With DFT-PBEsol, we obtain for the (10-10) surface of Ni3PdSc4 [R-3m, rhombohedral] (6.5 Å slab) a specific surface energy of 1.7 J m⁻². Calculations on the (100) surface of Bi2CoLa4 [I4/mmm, tetragonal] (7.4 Å slab) with hybrid DFT (HSE06) (remark: doubtful: it includes the strain energy of another functional's geometry) yield a specific surface energy of 0.7 J m⁻².